According to hybrid DFT (HSE06), C7H8Cl3N (space group P21/c) has a calculated direct gap E_g^dir of 3.98 eV and a calculated energy gap including spin-orbit interaction of 3.90 eV.
At the r²SCAN+rVV10 shifted to the HSE06 gap level, Cs2Rb2Sb2O5 (space group Cm) shows a static refractive index n(0) of 1.81, an ε_∞ of 3.27, a 589 nm refractive index of 1.86, a long-wavelength Δn of 0.061, a birefringence at 589 nm of 0.075 and an Abbe number V_d of 20.